Calculated properties

According to PBEsol+D3, CdAgAsO<sub>4</sub> [I-4] (lattice parameters set to AgZnAsO<sub>4</sub> values) has a calculated minimum direct energy gap of 1.243 eV.

According to r2SCAN meta-GGA, CdCN2 [R-3m] (remark: doubtful: two programs disagree under PBEsol) has an average lattice thermal conductivity at 300 K of 8.205 W/(m K), a lattice thermal conductivity in the c direction at 300 K of 11.53 W/(m K) and an average κ<sub>L</sub> at 300 K (isotopically pure) of 8.281 W/(m K).

At the DFT (PBEsol) level, NiPrSi<sub>2</sub> [Amm2] shows an E<sub>f</sub> of -0.4 eV atom⁻¹.

According to rVV10, alpha-arsenic has a density of states N(E) averaged over approximately E<sub>F</sub> ± 0.2 eV of 0.108 states/eV per atom.